Compound	Symmetry	System	Theory	Remark	Result
Hf4NiN2	Cmcm	(130) surface	PET-MAD, on structures that it relaxed and DFT didn't	on (130), with the saddle 1.99 eV below the gas	energy barrier for dissociating gaseous N2 on the surface from a machine learning force field (MLFF), with structures optimised by the same model 0.00 eV
B2GeMn5(001) slab	I4/mcm, no. 140	-	PET-MAD, on structures that it relaxed and DFT didn't	on (001), with the saddle 1.18 eV below the gas	energy barrier for dissociating gaseous N2 on the surface from a machine learning force field (MLFF), with structures optimised by the same model 0.00 eV
GaNi2Pu(001) slab	Pmma, no. 51	-	PET-MAD, on structures that it relaxed and DFT didn't	on (001), next to Ga and Pu	energy barrier for dissociating gaseous N2 on the surface from a machine learning force field (MLFF), with structures optimised by the same model 1.01 eV; activation energy for N2* dissociation (ML potential energies and geometries) 1.46 eV; N2 dissociation TS energy from a machine-learning potential on structures it optimized 1.01 eV; E_ads(dissociated N2, adjacent fragments, MLIP//MLIP) 0.09 eV
MgNi4Ti3(0001) slab	R-3m, no. 166	-	PET-MAD, on structures that it relaxed and DFT didn't	on the Ni side of (0001), with the saddle 2.41 eV below the gas	energy barrier for dissociating gaseous N2 on the surface from a machine learning force field (MLFF), with structures optimised by the same model 0.00 eV
Ni2Si2Zr(103) slab	I4/mmm, no. 139	-	PET-MAD, on structures that it relaxed and DFT didn't	on (103), next to Si and Zr	energy barrier for dissociating gaseous N2 on the surface from a machine learning force field (MLFF), with structures optimised by the same model 0.53 eV; activation energy for N2* dissociation (ML potential energies and geometries) 1.07 eV; N2 dissociation TS energy from a machine-learning potential on structures it optimized 0.53 eV
BHf3N2(010) slab	Immm, no. 71	-	PET-MAD, on structures that it relaxed and DFT didn't	on (010), next to B and Hf	energy barrier for dissociating gaseous N2 on the surface from a machine learning force field (MLFF), with structures optimised by the same model 0.35 eV; activation energy for N2* dissociation (ML potential energies and geometries) 0.19 eV; E_ads(dissociated N2, adjacent fragments, MLIP//MLIP) -3.13 eV
B6Co23(111) slab	Fm-3m, no. 225	-	PET-MAD, on structures that it relaxed and DFT didn't	on (111), with the saddle 0.78 eV below the gas	energy barrier for dissociating gaseous N2 on the surface from a machine learning force field (MLFF), with structures optimised by the same model 0.00 eV
B2 CoFe(110) slab	-	-	PET-MAD, on structures that it relaxed and DFT didn't	on (110), with the saddle 0.95 eV below the gas	energy barrier for dissociating gaseous N2 on the surface from a machine learning force field (MLFF), with structures optimised by the same model 0.00 eV